Computed values

| crystal | system | method | result |
|---|---|---|---|
| third intermediate in the aqueous cleavage of the Si-O bond of SiF3-OSi(OH)3 (a cluster model of SiO2) by F⁻ | 3 further explicit waters, etchant at 1 mol/L, associative path; at this point: adduct | B3LYP-D4/C-PCM | length of the Si–O bond to the leaving group 2.023 Å |
| second transition state in the aqueous cleavage of the Si-O bond of Si(CH3)3-OSi(OH)3 (a cluster model of a silylated oxide or low-k film) by OH⁻ | 3 further explicit waters, etchant at 1 mol/L, associative path; at this point: Si-O breaks | B3LYP-D4/C-PCM | length of the Si–O bond to the leaving group 2.277 Å; imaginary frequency magnitude 88 cm⁻¹ |
| gas-phase reaction Si(CH3)3(OCH3) + Si(OH)(CH3)(OSiH3)2 → Si(CH3)(OSiH3)2(OSi(CH3)3) + CH3OH | second reactant: a molecular model of a silanol beside a methyl; surface modeled: a low-k organosilicate | ωB97X-D3(BJ) | r(Si–O) for the bond formed in the first product 1.66 Å; MBO of the newly formed Si–O bond in product 1 1.05; Hirshfeld charge of the reaction-site Si atom in the first product 0.46 e; new H–O bond length in the second product 0.96 Å; Mayer's bond order for the new hydrogen-oxygen bond in the second-listed product 0.98 |
| first intermediate in the aqueous cleavage of the Si-O bond of Si(OH)3-OSi(OH)3 (a cluster model of SiO2) by water | 2 further explicit waters, in pure water, associative path; at this point: adduct | B3LYP-D4/C-PCM | length of the Si–O bond to the leaving group 1.654 Å |